DFT results

| Compound | Symmetry | System | Method | Mean outward shift of the defect site's first shell of neighbours [Å] | Largest shift of a host atom [Å] |
|---|---|---|---|---|---|
| Rb4KI5 | #71 | neutral K on the Rb site (site 2 of 2), 30-atom supercell | HSE06 | -0.072 | 0.076 |
| Ti3PtC2 | #194 | neutral Ti vacancy (3-fold site), 48-atom supercell | r²SCAN | 0.036 | 0.059 |
| ZrSSe | #156 | neutral S on the Se site (site 1 of 4), 36-atom supercell | r2SCAN+D3(BJ) | -0.036 | 0.038 |
| SrPb3Ti4O12 | #38 | neutral Pb vacancy (site 1 of 3), 40-atom supercell | r²SCAN | 0.046 | 0.495 |
| WMo3Se2Te6 | Cm | neutral W-on-Mo antisite (site 2 of 3), 24-atom cell | r2SCAN+rVV10 | -0.002 | 0.009 |
| CaPtGe | #157 | neutral Ca on the Pt site (next to 6 Ca and 3 Ge), 27-atom supercell | r²SCAN | 0.239 | 0.453 |
| Mg4Au3Ga | P4/mmm | neutral Au-on-Ga antisite, 32-atom cell | r²SCAN | -0.025 | 0.090 |
| G-phase Ti6Co7Al16 | - | neutral Co vacancy (site 1 of 2), 29-atom supercell | r²SCAN | 0.001 | 0.065 |
| sodium hydrogen fluoride | #58 | neutral F vacancy, 32-atom supercell | PBEsol | -0.061 | 0.086 |
| CsFe2S3 | C2/m | neutral Fe vacancy, 24-atom cell | PBEsol | -0.036 | 0.109 |
| Sn2Ge2STe3 | R3m | neutral Te vacancy (next to 6 Ge), 32-atom cell | r²SCAN | -0.220 | 0.795 |
| CsRbNa2S2 | #99 | neutral S vacancy (site 1 of 2), 48-atom supercell | r²SCAN | 0.003 | 0.170 |
| Ba2LaPd4Sn3 | #115 | neutral Pd vacancy (site 2 of 3), 30-atom supercell | r²SCAN | -0.008 | 0.107 |
| VPt4SSe9 | P3m1 | neutral Pt vacancy (site 3 of 4), 45-atom cell | r2SCAN+D3(BJ) | 0.034 | 0.334 |
| Hf6TiC5N2 | #8 | neutral Hf vacancy (site 1 of 6), 42-atom supercell | r²SCAN | 0.127 | 0.142 |
| MgSc2Ru4Al | #123 | neutral Al vacancy, 32-atom supercell | r²SCAN | -0.311 | 0.343 |
| Hf2TaS4Se2 | #156 | neutral Ta on the Hf site (next to 6 S), 36-atom supercell | r2SCAN+rVV10 | -0.048 | 0.054 |
| Ca5P3H | #193 | neutral H vacancy, 36-atom supercell | r²SCAN | 0.062 | 0.080 |
| Y3Pt4Ge4 | #12 | neutral Pt vacancy, 33-atom supercell | r²SCAN | -0.043 | 0.147 |
| vanadia | #9 | neutral O vacancy (site 3 of 5), 28-atom supercell | r²SCAN | 0.671 | 0.980 |
| Hf3Zr2C2N3 | #8 | neutral Zr vacancy (next to 3 C and 3 N), 30-atom supercell | r²SCAN | 0.107 | 0.129 |
| Rb2Li2ZrTe4 | #5 | neutral Li on the Zr site, 36-atom supercell | r²SCAN | -0.168 | 0.852 |
| Ca2Pt2Pd2P3 | I-4m2 | neutral Ca-on-Pt antisite, 36-atom cell | r²SCAN | 0.069 | 0.290 |
| In3Ga5Se5S3 | P3m1 | neutral Se vacancy (site 1 of 5), 64-atom cell | r2SCAN+D3(BJ) | -0.146 | 0.148 |